According to LDA, AlGaSe2 (Cm) has a volume of 23.7 Å³/atom.
At the HSE06+BSE level, K₂SiF₂Cl₄ (C2/m) shows an exciton binding energy (lowest direct state) of 1.628 eV, a lowest optically allowed excitonic transition energy of 5.052 eV and a real part of the complex refractive index at 589 nm with excitonic effects of 1.712.